crystal & symmetry & case & theory & remark & result & measured \\
\hline
ordered Ba$_{0.5}$Sr$_{0.5}$ZrO$_3$ & Amm2 & - & SevenNet-0 (machine-learned potential) & without LO-TO splitting & highest phonon wavenumber at q = 0 (without LO–TO splitting) 737 cm⁻¹ & - \\
FeCoPdNi & Pmmm & (100) plane strained biaxially by -1.5% & r2SCAN & doubtful & mean magnitude of the group velocity on the Fermi surface 5.122 10⁵ m/s & - \\
ordered Ga$_{0.75}$Al$_{0.25}$Sb & Amm2 & +2% axial strain in the [010] direction & PBE0@PBE & - & calculated min. direct gap 1.516 eV & - \\
ordered InSe$_{0.5}$S$_{0.5}$ & Pm & -1% axial strain in the [100] direction & MACE-MPA-0+D3(BJ) (machine-learned potential) & - & ΔE vs. the undeformed cell 0.567 meV/atom; tension-positive uniaxial stress -0.633 GPa & - \\
wurtzite mercury(II) sulfide & - & - & PBEsol0 & - & calculated E$_g$ 0.90 eV & HgS (red HgS, P3121): band gap 2.1 eV \\
TaSnS$_4$ & - & free-standing 2D crystal & PBE & - & softest optical mode frequency at q = 0 (negative if unstable) -44.54 cm⁻¹ & - \\
ordered Sc$_{0.5}$In$_{0.5}$N & P4/mmm & - & PET-MAD-S 1.6 (machine-learned potential) & - & isotropic shear modulus μ (Hill approximation) 125.2 GPa; Hill-averaged Young's modulus 309.4 GPa; single-crystal elastic constant C11 390.5 GPa; single-crystal elastic constant C12 75.39 GPa; single-crystal elastic constant C13 124.8 GPa; single-crystal elastic constant C33 324.7 GPa & - \\
ordered In$_{0.5}$Ga$_{0.5}$N & P3m1 & uniaxially strained by -1.5% along [11$\bar{2}$0], zero transverse strain & MACE-MPA-0 (machine-learned potential) & without LO-TO splitting & highest phonon wavenumber at q = 0 (without LO–TO splitting) 645 cm⁻¹ & - \\